DFT results

transition-state theory with Eckart tunneling on PW6B95-D3(BJ)//ωB97X-D3(BJ) run on gas-phase reaction MoF6 + Si(OH)(NH2)3 → Mo(OSi(NH2)3)F5 + HF, second reactant: a molecular model of a silanol on nitride; surface modeled: silicon nitride (remark: not checked against measurements) finished: decadic logarithm of the reaction rate constant in cm³ per molecule per second at 100 °C in the high-pressure limit = -20.3, decadic logarithm of the reaction rate constant in cm³ per molecule per second at 200 °C in the high-pressure limit = -19.3, decadic logarithm of the reaction rate constant in cm³ per molecule per second at 300 °C in the high-pressure limit = -18.6, decadic logarithm of the reaction rate constant in cm³ per molecule per second at 400 °C in the high-pressure limit = -18.1
transition-state theory with Eckart tunneling on r2SCAN-D4//ωB97X-D3(BJ) run on the gas-phase ligand exchange TaCl5 + SiH(CH3)3 → TaHCl4 + SiCl(CH3)3 (remark: not checked against measurements) finished: decadic logarithm of the reaction rate constant in cm³ per molecule per second at 100 °C in the high-pressure limit = -22.3, decadic logarithm of the reaction rate constant in cm³ per molecule per second at 200 °C in the high-pressure limit = -20.7, decadic logarithm of the reaction rate constant in cm³ per molecule per second at 300 °C in the high-pressure limit = -19.6, decadic logarithm of the reaction rate constant in cm³ per molecule per second at 400 °C in the high-pressure limit = -18.9
transition-state theory with Eckart tunneling on r2SCAN-D4//ωB97X-D3(BJ) run on the gas-phase abstraction SiH2I2 + H → SiH2I + HI finished: decadic logarithm of the reaction rate constant in cm³ per molecule per second at 100 °C in the high-pressure limit = -9.6, decadic logarithm of the reaction rate constant in cm³ per molecule per second at 200 °C in the high-pressure limit = -9.7, decadic logarithm of the reaction rate constant in cm³ per molecule per second at 300 °C in the high-pressure limit = -9.7, decadic logarithm of the reaction rate constant in cm³ per molecule per second at 400 °C in the high-pressure limit = -9.8
transition-state theory with Eckart tunneling on ωB97M-V//ωB97X-D3(BJ) run on gas-phase oxidative addition of SiH2Cl2 to [Rh(acac)(cod)] to give [RhH(SiHCl2)(acac)(cod)], acac: acetylacetonate, cod: 1,5-cyclooctadiene (remark: this method missed its lab check on rates; may be far slower at low pressure) finished: decadic logarithm of the reaction rate constant in cm³ per molecule per second at 100 °C in the high-pressure limit = -17.0, decadic logarithm of the reaction rate constant in cm³ per molecule per second at 200 °C in the high-pressure limit = -16.8, decadic logarithm of the reaction rate constant in cm³ per molecule per second at 300 °C in the high-pressure limit = -16.6, decadic logarithm of the reaction rate constant in cm³ per molecule per second at 400 °C in the high-pressure limit = -16.5
transition-state theory with Eckart tunneling on ωB97M-V//ωB97X-D3(BJ) run on RuOF4 + SiH3N(CH3)2 → RuO(N(CH3)2)F3 + SiH3F (ligand exchange, gas phase) (remark: not checked against measurements; in ωB97M-V at 300 °C it's limited by collisions, so only an upper bound; overstated, as the saddle lies below the reactants) finished: decadic logarithm of the reaction rate constant in cm³ per molecule per second at 100 °C in the high-pressure limit = -9.5, decadic logarithm of the reaction rate constant in cm³ per molecule per second at 200 °C in the high-pressure limit = -9.5, decadic logarithm of the reaction rate constant in cm³ per molecule per second at 300 °C in the high-pressure limit = -9.4, decadic logarithm of the reaction rate constant in cm³ per molecule per second at 400 °C in the high-pressure limit = -9.5
transition-state theory with Eckart tunneling on CCSD(T)//ωB97X-D3(BJ) run on ligand redistribution SiCl4(g) + AlH(CH3)2(g) → SiHCl3(g) + Al(CH3)2Cl(g) (remark: not checked against measurements; overstated, as the saddle lies below the reactants) finished: decadic logarithm of the reaction rate constant in cm³ per molecule per second at 100 °C in the high-pressure limit = -15.7, decadic logarithm of the reaction rate constant in cm³ per molecule per second at 200 °C in the high-pressure limit = -15.5, decadic logarithm of the reaction rate constant in cm³ per molecule per second at 300 °C in the high-pressure limit = -15.4, decadic logarithm of the reaction rate constant in cm³ per molecule per second at 400 °C in the high-pressure limit = -15.3
transition-state theory with Eckart tunneling on PBE0-D3(BJ)//ωB97X-D3(BJ) run on ligand redistribution SiBr4(g) + AlCl3(g) → SiBr3Cl(g) + AlBrCl2(g) (remark: not checked against measurements) finished: decadic logarithm of the reaction rate constant in cm³ per molecule per second at 100 °C in the high-pressure limit = -21.9, decadic logarithm of the reaction rate constant in cm³ per molecule per second at 200 °C in the high-pressure limit = -20.4, decadic logarithm of the reaction rate constant in cm³ per molecule per second at 300 °C in the high-pressure limit = -19.4, decadic logarithm of the reaction rate constant in cm³ per molecule per second at 400 °C in the high-pressure limit = -18.7
transition-state theory with Eckart tunneling on r2SCAN-D4//ωB97X-D3(BJ) run on reaction of PtCl2(CO)2 with Si2H6 to form Pt(SiH3)Cl(CO)2 and SiH3Cl in the gas phase (remark: not checked against measurements; a far lower saddle may exist) finished: decadic logarithm of the reaction rate constant in cm³ per molecule per second at 100 °C in the high-pressure limit = -30.6, decadic logarithm of the reaction rate constant in cm³ per molecule per second at 200 °C in the high-pressure limit = -27.2, decadic logarithm of the reaction rate constant in cm³ per molecule per second at 300 °C in the high-pressure limit = -25.0, decadic logarithm of the reaction rate constant in cm³ per molecule per second at 400 °C in the high-pressure limit = -23.4
transition-state theory with Eckart tunneling on PW6B95-D3(BJ)//ωB97X-D3(BJ) run on gas-phase ligand exchange Ru(CH3)Cp(CO)2 + AlH3 → RuHCp(CO)2 + AlH2(CH3) (remark: not checked against measurements) finished: decadic logarithm of the reaction rate constant in cm³ per molecule per second at 100 °C in the high-pressure limit = -23.7, decadic logarithm of the reaction rate constant in cm³ per molecule per second at 200 °C in the high-pressure limit = -21.6, decadic logarithm of the reaction rate constant in cm³ per molecule per second at 300 °C in the high-pressure limit = -20.1, decadic logarithm of the reaction rate constant in cm³ per molecule per second at 400 °C in the high-pressure limit = -19.1
transition-state theory with Eckart tunneling on ωB97M-V//ωB97X-D3(BJ) run on the gas-phase ligand exchange SiH(CH3)3 + SiH2Cl2 → SiCl(CH3)3 + SiH3Cl (remark: not checked against measurements) finished: decadic logarithm of the reaction rate constant in cm³ per molecule per second at 100 °C in the high-pressure limit = -34.8, decadic logarithm of the reaction rate constant in cm³ per molecule per second at 200 °C in the high-pressure limit = -30.4, decadic logarithm of the reaction rate constant in cm³ per molecule per second at 300 °C in the high-pressure limit = -27.6, decadic logarithm of the reaction rate constant in cm³ per molecule per second at 400 °C in the high-pressure limit = -25.5
transition-state theory with Eckart tunneling on CCSD(T)//ωB97X-D3(BJ) run on WOF3 + CH3F abstraction channel of the gas-phase WOF4 + CH3 reaction (remark: not checked against measurements; strong spin-orbit coupling is left out; its basis overbinds saddles with such heavy atoms, so the barrier is probably too low) finished: decadic logarithm of the reaction rate constant in cm³ per molecule per second at 100 °C in the high-pressure limit = -28.6, decadic logarithm of the reaction rate constant in cm³ per molecule per second at 200 °C in the high-pressure limit = -25.2, decadic logarithm of the reaction rate constant in cm³ per molecule per second at 300 °C in the high-pressure limit = -22.9, decadic logarithm of the reaction rate constant in cm³ per molecule per second at 400 °C in the high-pressure limit = -21.3
transition-state theory with Eckart tunneling on r2SCAN-D4//ωB97X-D3(BJ) run on gas-phase reaction HN(CH3)2 + Si(OH)(OSiH3)3 → H2O + Si(OSiH3)3(N(CH3)2), second reactant: a molecular model of a lone silanol; surface modeled: silica (remark: not checked against measurements) finished: decadic logarithm of the reaction rate constant in cm³ per molecule per second at 100 °C in the high-pressure limit = -30.7, decadic logarithm of the reaction rate constant in cm³ per molecule per second at 200 °C in the high-pressure limit = -27.8, decadic logarithm of the reaction rate constant in cm³ per molecule per second at 300 °C in the high-pressure limit = -25.9, decadic logarithm of the reaction rate constant in cm³ per molecule per second at 400 °C in the high-pressure limit = -24.5
transition-state theory with Eckart tunneling on r2SCAN-D4//ωB97X-D3(BJ) run on gas-phase reaction RuCp2 + Si(OH)(NH2)3 → Ru(OSi(NH2)3)Cp + CpH, second reactant: a molecular model of a silanol on nitride; surface modeled: silicon nitride (remark: not checked against measurements; another of the model's groups binds in the highest saddle, which may lie too low; part of the path wasn't followed, so the barrier may be higher) finished: decadic logarithm of the reaction rate constant in cm³ per molecule per second at 100 °C in the high-pressure limit = -36.2, decadic logarithm of the reaction rate constant in cm³ per molecule per second at 200 °C in the high-pressure limit = -31.8, decadic logarithm of the reaction rate constant in cm³ per molecule per second at 300 °C in the high-pressure limit = -28.9, decadic logarithm of the reaction rate constant in cm³ per molecule per second at 400 °C in the high-pressure limit = -26.8
transition-state theory with Eckart tunneling on ωB97M-V//ωB97X-D3(BJ) run on gas-phase reaction SiCl(CH3)3 + Si(OSiH3)3 → Si(CH3)3 + SiCl(OSiH3)3, second reactant: a molecular model of an E′ centre, which is a threefold Si with an unpaired electron; surface modeled: silica (remark: not checked against measurements) finished: decadic logarithm of the reaction rate constant in cm³ per molecule per second at 100 °C in the high-pressure limit = -25.6, decadic logarithm of the reaction rate constant in cm³ per molecule per second at 200 °C in the high-pressure limit = -23.6, decadic logarithm of the reaction rate constant in cm³ per molecule per second at 300 °C in the high-pressure limit = -22.3, decadic logarithm of the reaction rate constant in cm³ per molecule per second at 400 °C in the high-pressure limit = -21.3
transition-state theory with Eckart tunneling on PW6B95-D3(BJ)//ωB97X-D3(BJ) run on oxidative addition reaction [Rh(acac)] + CH4 → [RhH(acac)(CH3)] in the gas phase, acac: acetylacetonate (remark: the same calculation in ωB97M-V missed its lab check on rates; a ground state's spin is unsure; needs a change of spin, so may be far slower; overstated, as the saddle lies below the reactants; may be far slower at low pressure) finished: log10 of the singlet-channel high-pressure limiting rate coefficient in cm³ molecule⁻¹ s⁻¹ at 100 °C = -11.8, log10 of the singlet-channel high-pressure limiting rate coefficient in cm³ molecule⁻¹ s⁻¹ at 200 °C = -12.1, log10 of the singlet-channel high-pressure limiting rate coefficient in cm³ molecule⁻¹ s⁻¹ at 300 °C = -12.3, log10 of the singlet-channel high-pressure limiting rate coefficient in cm³ molecule⁻¹ s⁻¹ at 400 °C = -12.4
transition-state theory with Eckart tunneling on CCSD(T)//ωB97X-D3(BJ) run on ligand redistribution SiF4(g) + Al(CH3)2Cl(g) → SiClF3(g) + Al(CH3)2F(g) (remark: not checked against measurements) finished: decadic logarithm of the reaction rate constant in cm³ per molecule per second at 100 °C in the high-pressure limit = -19.7, decadic logarithm of the reaction rate constant in cm³ per molecule per second at 200 °C in the high-pressure limit = -18.6, decadic logarithm of the reaction rate constant in cm³ per molecule per second at 300 °C in the high-pressure limit = -17.9, decadic logarithm of the reaction rate constant in cm³ per molecule per second at 400 °C in the high-pressure limit = -17.4
transition-state theory with Eckart tunneling on CCSD(T)//ωB97X-D3(BJ) run on vapor-phase conversion of MoCl4 into MoH(OH)Cl4 via H2O oxidative addition (remark: the same calculation in ωB97M-V missed its lab check on rates; needs a change of spin, so may be far slower; may be far slower at low pressure; its basis overbinds saddles with such heavy atoms, so the barrier is probably too low) finished: log10 of the singlet-channel high-pressure limiting rate coefficient in cm³ molecule⁻¹ s⁻¹ at 100 °C = -41.0, log10 of the singlet-channel high-pressure limiting rate coefficient in cm³ molecule⁻¹ s⁻¹ at 200 °C = -35.2, log10 of the singlet-channel high-pressure limiting rate coefficient in cm³ molecule⁻¹ s⁻¹ at 300 °C = -31.4, log10 of the singlet-channel high-pressure limiting rate coefficient in cm³ molecule⁻¹ s⁻¹ at 400 °C = -28.6
transition-state theory with Eckart tunneling on PW6B95-D3(BJ)//ωB97X-D3(BJ) run on gas-phase reaction CoCp(CO) + B(OH)(OSiH3)2 → CoH(OB(OSiH3)2)Cp(CO), second reactant: a molecular model of boron's hydroxyl; surface modeled: silica (remark: not checked against measurements; needs a change of spin, so may be far slower) finished: log10 of the singlet-channel high-pressure limiting rate coefficient in cm³ molecule⁻¹ s⁻¹ at 100 °C = -30.6, log10 of the singlet-channel high-pressure limiting rate coefficient in cm³ molecule⁻¹ s⁻¹ at 200 °C = -27.7, log10 of the singlet-channel high-pressure limiting rate coefficient in cm³ molecule⁻¹ s⁻¹ at 300 °C = -25.7, log10 of the singlet-channel high-pressure limiting rate coefficient in cm³ molecule⁻¹ s⁻¹ at 400 °C = -24.4
transition-state theory with Eckart tunneling on ωB97M-V//ωB97X-D3(BJ) run on gas-phase abstraction Ru(CH2CHCHCH2)(PhEt) + Cl → Ru(cyclo[C(CH2CH2)CHCHCHCHCH])(CH2CHCHCH2) + HCl, PhEt: ethylbenzene (remark: not checked against measurements; the pair may be trapped as a complex) finished: decadic logarithm of the reaction rate constant in cm³ per molecule per second at 100 °C in the high-pressure limit = -11.1, decadic logarithm of the reaction rate constant in cm³ per molecule per second at 200 °C in the high-pressure limit = -11.4, decadic logarithm of the reaction rate constant in cm³ per molecule per second at 300 °C in the high-pressure limit = -11.5, decadic logarithm of the reaction rate constant in cm³ per molecule per second at 400 °C in the high-pressure limit = -11.6
transition-state theory with Eckart tunneling on ωB97M-V//ωB97X-D3(BJ) run on protonolysis reaction SiH3N(CH3)2(g) + N2H4(g) → SiH3NHNH2(g) + HN(CH3)2(g) (remark: this method missed its lab check on rates) finished: decadic logarithm of the reaction rate constant in cm³ per molecule per second at 100 °C in the high-pressure limit = -28.1, decadic logarithm of the reaction rate constant in cm³ per molecule per second at 200 °C in the high-pressure limit = -25.4, decadic logarithm of the reaction rate constant in cm³ per molecule per second at 300 °C in the high-pressure limit = -23.6, decadic logarithm of the reaction rate constant in cm³ per molecule per second at 400 °C in the high-pressure limit = -22.2
transition-state theory with Eckart tunneling on ωB97M-V//ωB97X-D3(BJ) run on gas-phase reaction Hf(CH3)2Cp2 + cyclo[NHSiH2NHSiH2] → Hf(NHSiH2NHSiH2(cyclo[CHCHCHCHCH]))(CH3)2Cp, second reactant: a molecular model of a silazane ring of two Si; surface modeled: silicon nitride (remark: not checked against measurements; another of the model's groups binds in the highest saddle, which may lie too low; a structure keeps a stray imaginary mode; part of the path wasn't followed, so the barrier may be higher) finished: decadic logarithm of the reaction rate constant in cm³ per molecule per second at 100 °C in the high-pressure limit = -29.3, decadic logarithm of the reaction rate constant in cm³ per molecule per second at 200 °C in the high-pressure limit = -26.6, decadic logarithm of the reaction rate constant in cm³ per molecule per second at 300 °C in the high-pressure limit = -24.8, decadic logarithm of the reaction rate constant in cm³ per molecule per second at 400 °C in the high-pressure limit = -23.5
transition-state theory with Eckart tunneling on PBE0-D3(BJ)//ωB97X-D3(BJ) run on protonolysis reaction RhF6(g) + HI(g) → RhF5I(g) + HF(g) (remark: the same calculation in ωB97M-V missed its lab check on rates; in ωB97M-V at 300 °C it's limited by collisions, so only an upper bound; needs a change of spin, so may be far slower; overstated, as the saddle lies below the reactants; a path in another spin may be far faster) finished: common logarithm of the quartet-path rate coefficient (cm³ molec⁻¹ s⁻¹) in the high-pressure limit (HPL) at 100 °C = -9.6, common logarithm of the quartet-path rate coefficient (cm³ molec⁻¹ s⁻¹) in the high-pressure limit (HPL) at 200 °C = -9.6, common logarithm of the quartet-path rate coefficient (cm³ molec⁻¹ s⁻¹) in the high-pressure limit (HPL) at 300 °C = -9.5, common logarithm of the quartet-path rate coefficient (cm³ molec⁻¹ s⁻¹) in the high-pressure limit (HPL) at 400 °C = -9.5
transition-state theory with Eckart tunneling on CCSD(T)//ωB97X-D3(BJ) run on the gas-phase addition MoO2F2 + Si2H6 → MoO(SiH3O)(SiH3)F2 (remark: not checked against measurements; may be far slower at low pressure; its basis overbinds saddles with such heavy atoms, so the barrier is probably too low) finished: decadic logarithm of the reaction rate constant in cm³ per molecule per second at 100 °C in the high-pressure limit = -31.5, decadic logarithm of the reaction rate constant in cm³ per molecule per second at 200 °C in the high-pressure limit = -27.9, decadic logarithm of the reaction rate constant in cm³ per molecule per second at 300 °C in the high-pressure limit = -25.6, decadic logarithm of the reaction rate constant in cm³ per molecule per second at 400 °C in the high-pressure limit = -23.9
transition-state theory with Eckart tunneling on r2SCAN-D4//ωB97X-D3(BJ) run on ligand redistribution WOCl4(g) + AlH(CH3)2(g) → WH(O)Cl3(g) + Al(CH3)2Cl(g) (remark: not checked against measurements; in ωB97M-V at 300 °C it's limited by collisions, so only an upper bound; one step's saddle wasn't found in DFT; overstated, as the saddle lies below the reactants) finished: decadic logarithm of the reaction rate constant in cm³ per molecule per second at 100 °C in the high-pressure limit = -9.5, decadic logarithm of the reaction rate constant in cm³ per molecule per second at 200 °C in the high-pressure limit = -9.5, decadic logarithm of the reaction rate constant in cm³ per molecule per second at 300 °C in the high-pressure limit = -9.4, decadic logarithm of the reaction rate constant in cm³ per molecule per second at 400 °C in the high-pressure limit = -9.4